Calculated properties

At the r2SCAN+rVV10 level, a single Cu adatom on Si-substituted Al(111) (Si in 1/4 of the top layer) (remark: the adatom is metastable, as it's lower once it enters or rearranges the surface; it's partly embedded in the top layer; the added element's arrangement is assumed) shows an energy change on exchange with a top-layer atom of -0.648 eV.